The point defect Nᵢ in indium gallium zinc oxide in #10 (Ga and Zn ordered in rows, charge +1, spin 1, about Cs symmetry, nucleus: O with 2 Ga at 1.87 to 2.06 Å and 2 Zn at 1.98 to 1.99 Å, 3.57 Å from the atom with the most spin) was studied in r2SCAN on HSE06 geometries (remark: this charge is never the stable one), where its ¹⁷O quadrupole coupling constant equals -2.47 MHz and its atomic spin population (Voronoi partitioning) equals 0.018 electrons.
The point defect Ru_Hf in monoclinic hafnium dioxide (charge +2, spin 1, about C1 symmetry, nucleus: O with 1 Ru at 2.11 Å, 3 Hf at 2.21 to 2.29 Å and 2 O at 2.38 to 2.39 Å, 2.11 Å from the atom with the most spin) was studied in r2SCAN on HSE06 geometries, where its ¹⁷O quadrupole coupling constant equals -6.77 MHz and its atomic spin population (Voronoi partitioning) equals -0.025 electrons.
Within r2SCAN on HSE06 geometries, B_Si–Ga_Si in low quartz (silicon(IV) oxide) (charge -1, spin 1/2, about C1 symmetry, nucleus: O with 1 B at 1.44 Å and 1 Si at 1.60 Å, 2.31 Å from the atom with the most spin) is found to have a ¹⁷O quadrupole coupling constant of -5.57 MHz and an atomic spin population (Voronoi partitioning) of 0.083 electrons.
Fᵢ–Hᵢ in monoclinic zirconium oxide in #14 (charge +1, spin 1/2, about C1 symmetry, nucleus: O with 3 Zr at 2.07 to 2.18 Å and 1 O at 2.25 Å, 2.25 Å from the atom with the most spin) was studied in r2SCAN on HSE06 geometries, where its ¹⁷O quadrupole coupling constant equals -3.11 MHz and its atomic spin population (Voronoi partitioning) equals 0.214 electrons.
Within r2SCAN on HSE06 geometries, N_O–Hᵢ in sinoite (disilicon dinitride oxide) (charge +1, spin 1/2, about Cs symmetry, nucleus: O with 2 Si at 1.61 to 1.63 Å, 4.97 Å from the atom with the most spin, mean of 2 alike) is found to have a ¹⁷O quadrupole coupling constant of -4.97 MHz and an atomic spin population (Voronoi partitioning) of 0.008 electrons.
Al_Si–Oᵢ in β-trisilicon tetranitride in #176 (charge +1, spin 1, about C1 symmetry, nucleus: O with 1 N at 1.45 Å and 1 Al at 1.92 Å, part of the defect, 3.63 Å from the atom with the most spin) was studied in r2SCAN on HSE06 geometries (remark: the sign means little, as η is near 1), where its ¹⁷O quadrupole coupling constant equals -14.8 MHz.
Within hybrid DFT (HSE06), the point defect Nᵢ in wurtzite zinc monoxide in #186 (charge +2, spin 1/2, about Cs symmetry, nucleus: O with 4 Zn at 1.93 to 1.97 Å, 2.71 Å from the atom with the most spin, mean of 2 alike) (remark: this charge is never the stable one; the sign means little, as η is near 1) is found to have a ¹⁷O quadrupole coupling constant of -1.88 MHz and a nuclear quadrupole coupling asymmetry η of 0.97.
Within r2SCAN on HSE06 geometries, interstitial Al in alpha-Al2O3 in R-3c (charge 0, spin 1/2, about C3 symmetry, nucleus: O with 3 Al at 1.75 to 1.80 Å, 2.94 Å from the atom with the most spin, mean of 3 alike) (remark: the state is in doubt; the sign means little, as η is near 1) is found to have a ¹⁷O quadrupole coupling constant of -3.30 MHz.
Within r2SCAN on HSE06 geometries, N on O's site in cubic Y2O3 in Ia-3 (charge +3, spin 1, about C1 symmetry, nucleus: O with 1 N at 1.26 Å and 3 Y at 2.38 to 2.65 Å, 1.26 Å from the atom with the most spin) (remark: this charge is never the stable one) is found to have a ¹⁷O quadrupole coupling constant of -7.85 MHz and an atomic spin population (Voronoi partitioning) of 0.523 electrons.
The point defect Cu_Hf in ordered Hf₀.₅Zr₀.₅O₂ in #7 (polar orthorhombic phase, Hf and Zr in alternate (001) planes, charge 0, spin 3/2, about C1 symmetry, nucleus: O with 1 Cu at 1.96 Å and 2 Zr at 2.03 to 2.15 Å, 1.96 Å from the atom with the most spin) was studied in r2SCAN on HSE06 geometries (remark: a lower, rearranged state exists), where its ¹⁷O quadrupole coupling constant equals -4.87 MHz and its atomic spin population (Voronoi partitioning) equals 0.206 electrons.
F_O–V_Ga in monoclinic gallia (charge 0, spin 1, on the Ga site with 4 O at a mean 1.84 Å and the O site with 3 Ga at a mean 1.91 Å, about C1 symmetry, nucleus: O with 3 Ga at 1.86 to 2.01 Å, 4.91 Å from the atom with the most spin) was studied in DD-PBE0 on HSE06 geometries (remark: the sign means little, as η is near 1), where its ¹⁷O quadrupole coupling constant equals -5.75 MHz.
Within DD-PBE0 on HSE06 geometries, V_O–V_O in zircon-type hafnium(IV) silicate (charge -3, spin 1/2, about C1 symmetry, nucleus: O with 1 Si at 1.62 Å and 2 Hf at 2.17 to 2.36 Å, 3.7 Å from the atom with the most spin) (remark: the sign means little, as η is near 1) is found to have a ¹⁷O quadrupole coupling constant of 2.75 MHz.
Within r2SCAN on HSE06 geometries, the point defect Ni_In in bixbyite indium sesquioxide in #206 (charge -1, spin 1, on the In site with 6 O at a mean 2.18 Å, about S6 symmetry, nucleus: O with 4 In at 2.13 to 2.23 Å, 4.55 Å from the atom with the most spin, mean of 6 alike) is found to have a ¹⁷O quadrupole coupling constant of 1.46 MHz and an atomic spin population (Voronoi partitioning) of 0.002 electrons.
Within r2SCAN on HSE06 geometries, V_Sr–Hᵢ in tetragonal strontium titanium oxide in #140 (charge 0, spin 1/2, about C1 symmetry, nucleus: O with 2 Ti at 1.88 to 1.98 Å and 3 Sr at 2.70 to 2.78 Å, 2.76 Å from the atom with the most spin) (remark: this charge is never the stable one; some of the distortion may be the host's own; the sign means little, as η is near 1) is found to have a ¹⁷O quadrupole coupling constant of -0.97 MHz.
Al_Si–Oᵢ in diamond cubic elemental silicon in #227 (charge 0, spin 1/2, about Cs symmetry, nucleus: O with 1 Si at 1.61 Å and 1 Al at 1.69 Å, part of the defect, 2.86 Å from the atom with the most spin) was studied in hybrid DFT (HSE06) (remark: this charge is never the stable one; probably depends on the cell's size; sensitive to the k-mesh), where its ¹⁷O quadrupole coupling constant equals -3.48 MHz, its nuclear quadrupole coupling asymmetry η equals 0.54, its atomic spin population (Voronoi partitioning) equals 0.033 electrons, its integrated s spin density inside the atomic PAW sphere equals 0.003 electrons and its site-projected net spin of p character (PAW sphere) equals 0.023 electrons.
The point defect V_Mg in magnesium monoxide in #225 (charge +1, spin 3/2, about C2v symmetry, nucleus: O with 5 Mg at 2.12 to 2.23 Å, with the most spin, mean of 2 alike) was studied in r2SCAN on HSE06 geometries (remark: HSE06, which gave the structure, may spread the hole too far), where its ¹⁷O quadrupole coupling constant equals -11.0 MHz and its atomic spin population (Voronoi partitioning) equals 0.617 electrons.
Within r2SCAN on HSE06 geometries, V_O–V_O in hexagonal germanium oxide (charge -1, spin 1/2, about C2 symmetry, nucleus: O with 2 Ge at 1.73 to 1.75 Å, 3.57 Å from the atom with the most spin, mean of 2 alike) is found to have a ¹⁷O quadrupole coupling constant of -7.38 MHz and an atomic spin population (Voronoi partitioning) of 0.005 electrons.
Within r2SCAN on HSE06 geometries, the point defect V_O in hexagonal lanthanum(III) oxide (charge +1, spin 1/2, on the O site with 6 La at a mean 2.73 Å, about D3d symmetry, nucleus: O with 4 La at 2.36 to 2.48 Å, 2.36 Å from the atom with the most spin, mean of 6 alike) is found to have a ¹⁷O quadrupole coupling constant of -0.77 MHz and an atomic spin population (Voronoi partitioning) of 0.034 electrons.
Within r2SCAN on HSE06 geometries, N on O's site in anatase TiO2 in I41/amd (charge 0, spin 1/2, about C2v symmetry, nucleus: O with 3 Ti at 1.92 to 1.99 Å, 3.12 Å from the atom with the most spin, mean of 2 alike) (remark: this charge is never the stable one; the sign means little, as η is near 1) is found to have a ¹⁷O quadrupole coupling constant of -0.94 MHz.